Computed values

| crystal | symmetry | functional | calculated max. energy gap near E_F [eV] | calculated energy gap between occupied and unoccupied states [eV] |
|---|---|---|---|---|
| tetragonal Cd1 Rb2 Sn1 Te4 | I-42m | r2SCAN+rVV10 | 1.085 | 1.085 |